Computed values

r²SCAN shifted to the HSE06 gap run on RbZnPO₄ [P2₁, no. 4] finished: refractive index at long wavelengths = 1.58, electronic permittivity = 2.50, refractive index at 589 nm = 1.59, birefringence at long wavelengths = 0.005, birefringence at 589 nm = 0.006, Abbe number = 71
r²SCAN+rVV10 shifted to the HSE06 gap run on SbPF₆ [Pm, no. 6] finished: refractive index at long wavelengths = 1.56, electronic permittivity = 2.42, refractive index at 589 nm = 1.57, birefringence at long wavelengths = 0.033, birefringence at 589 nm = 0.038, Abbe number = 42
r²SCAN+U shifted to the HSE06 gap run on MnTi₂O₅ [C2/c, no. 15] finished: refractive index at long wavelengths = 2.32, electronic permittivity = 5.36, refractive index at 589 nm = 2.47, birefringence at long wavelengths = 0.097, birefringence at 589 nm = 0.131, onset of direct absorption at 1 per μm = 2.76 eV
r²SCAN+rVV10 shifted to the HSE06 gap run on RbKBeBr4 [P21/m] finished: refractive index at long wavelengths = 1.71, electronic permittivity = 2.94, refractive index at 589 nm = 1.74, birefringence at long wavelengths = 0.005, birefringence at 589 nm = 0.005, Abbe number = 41